r2SCAN+rVV10 gives SrZrNi2As2 (P-3m1) a bulk modulus K of 108 GPa.

DFT (r2SCAN) gives anti-rutile dititanium nitride(210) surface an E_vac − E_F of 3.92 eV.

DFT (r2SCAN) predicts that Y3GaTe2 (C2/m) has a bulk modulus K of 58 GPa.

DFT (r2SCAN) gives Fe3Ni13 (P-6m2) a shear modulus μ of 102 GPa and a Young's modulus of 264 GPa.